{"formula": "α-Al2O3", "sg": "R-3c", "case": "Ir on Al's site, charge -3, spin 1/2, about C1 symmetry, nucleus: O with 3 Al at 1.80 to 1.87 Å and 1 Ir at 2.25 Å, 2.25 Å from the atom with the most spin", "xc": "DD-PBE0 on HSE06 geometries", "remark": "this charge is never the stable one; the sign means little, as η is near 1", "quadrupole coupling eQVzz/h of ¹⁷O [MHz]": 1.23}